Simulation summary

Cd3HgSb4As4 (R3m), +4.5% biaxial strain in the (0001) plane
functional: AM05
density of states within about 0.4 eV of the Fermi energy: 0.401 states/eV per atom
avg. in-plane stress (+ = tension): 2.796 GPa

VSnO4 (#109)
functional: GAM
density of states within about 0.4 eV of the Fermi energy: 0.370 states/eV per atom
spin polarization around the Fermi energy: 99.99 %
maximum site-projected spin moment: 1.173 μB

Y2ScRh3Ni3In3 (#44)
functional: r2SCAN
density of states within about 0.4 eV of the Fermi energy: 0.636 states/eV per atom
highest Γ-point phonon frequency of the simulation cell: 235.6 1/cm
enthalpy of mixing ΔH_mix from the F-43m end members ScRhNiIn and YRhNiIn: 1.102 meV atom⁻¹

Y3Au3Ag3Al2Ga (#44), [001] axis strained by +3.6%, remaining dimensions unchanged
functional: HSE06
density of states within about 0.4 eV of the Fermi energy: 0.315 states/eV per atom

NbVB4 (#47), m/n superlattice, m = 1, n = 1
functional: mBEEF
density of states within about 0.4 eV of the Fermi energy: 0.388 states/eV per atom

InAl3B2As6 (#156), with the lattice vectors of InAl3B2P6
functional: r2SCAN
density of states within about 0.4 eV of the Fermi energy: 0.069 states/eV per atom

Sn4Se3S3 (#10)
functional: r²SCAN-L
density of states within about 0.4 eV of the Fermi energy: 0.393 states/eV per atom

YRu2GeSi (#42)
functional: r²SCAN+SOC
density of states within about 0.4 eV of the Fermi energy: 0.467 states/eV per atom

K2SrLa3Ca6 (#107)
functional: HSE06
density of states within about 0.4 eV of the Fermi energy: 1.010 states/eV per atom

Sc3Hf2AlRh6 (#71), -2.4% (010) biaxial strain
functional: v2-sregTM
density of states within about 0.4 eV of the Fermi energy: 0.561 states/eV per atom

Fe2CoNiPd4P4 (#121)
functional: LDA (VWN)
density of states within about 0.4 eV of the Fermi energy: 0.396 states/eV per atom

HfNb3V2N6 (#156)
functional: PBEsol
density of states within about 0.4 eV of the Fermi energy: 0.337 states/eV per atom
Voigt–Reuss–Hill shear modulus: 188.9 GPa
E_Hill: 474.4 GPa
elastic modulus C11: 584.0 GPa
elastic modulus C12: 193.5 GPa
elastic modulus C13: 176.9 GPa

CoNiCuIn (#47)
functional: PBEsol
density of states within about 0.4 eV of the Fermi energy: 1.056 states/eV per atom
spin polarization around the Fermi energy: -52.09 %
highest Γ-point phonon frequency of the simulation cell: 270.0 1/cm
maximum site-projected spin moment: 0.968 μB

Y3Au3Ag3AlGa2 (#44)
functional: HSE06
density of states within about 0.4 eV of the Fermi energy: 0.305 states/eV per atom

TiMoSi4C6 (#25)
functional: r2SCAN
density of states within about 0.4 eV of the Fermi energy: 0.227 states/eV per atom

Ir2In2Al (#12)
functional: HSE12s+SOC
density of states within about 0.4 eV of the Fermi energy: 0.259 states/eV per atom

Pd3Cu (Pm-3m)
functional: vdW-DF-cx
density of states within about 0.4 eV of the Fermi energy: 0.996 states/eV per atom

Ta3NbV4Al4 (#25)
functional: LDA
density of states within about 0.4 eV of the Fermi energy: 0.863 states/eV per atom

MnIr3 (#10)
functional: MS1
density of states within about 0.4 eV of the Fermi energy: 0.941 states/eV per atom
maximum site-projected spin moment: 3.493 μB

BaRh2GeAs (Fmm2)
functional: mBEEF
density of states within about 0.4 eV of the Fermi energy: 0.442 states/eV per atom

AlB2 (aluminum diboride) (#191)
functional: HSEsol
density of states within about 0.4 eV of the Fermi energy: 0.110 states/eV per atom

Ti5NbC3N3 (#156)
functional: HISS
density of states within about 0.4 eV of the Fermi energy: 0.252 states/eV per atom

Ba6InGaO10 (#121)
functional: PBEsol
density of states within about 0.4 eV of the Fermi energy: 1.051 states/eV per atom
highest Γ-point phonon frequency of the simulation cell: 617.9 1/cm

Au4SnSiBi4 (#6)
functional: PBEsol
density of states within about 0.4 eV of the Fermi energy: 0.453 states/eV per atom
Voigt–Reuss–Hill shear modulus: 11.82 GPa
E_Hill: 33.44 GPa
highest Γ-point phonon frequency of the simulation cell: 314.1 1/cm
enthalpy of mixing ΔH_mix from the P21/m end members Au2SnBi2 and Au2SiBi2: 12.67 meV atom⁻¹
νH: 0.414